r²SCAN gives O8 Sb2 Sc1 Tl1 [Cmmm] a V/N of 13 A^3/atom.